Within PBEsol, the (010) surface of copper germanium selenide (Cu2GeSe3) (Cc) (thickness t = 11.8 Å) is found to have a VBM depth below vacuum of 4.90 eV.